Simulation summary

In the lab, B6O (R-3m) shows a density of 2.64 g/cm³ (B4C type, powder). According to DFT (PBE), B6O in R-3m has a theoretical density of 2.60 g cm⁻³, an energy relative to the most stable decomposition products of -58 meV/atom and an E_coh of 6.50 eV per atom.
According to r2SCAN+U+rVV10, Mn7S2Cl10 in P2/m has a heat of formation of -1.5 eV per atom.
In the lab, KNO3 (Pnma) shows a density of 2.109 g/cm³ (specific gravity) and a cohesive energy of 1804.1 kJ/mol (298 K). According to DFT (PBE), KNO₃ in #144 has a theoretical density of 2.15 g cm⁻³, an energy relative to the most stable decomposition products of 29 meV/atom and an E_coh of 4.09 eV per atom.
According to DFT (PBE), MgGeTeO6 in P312 has a mean atomic volume of 11 A^3/atom.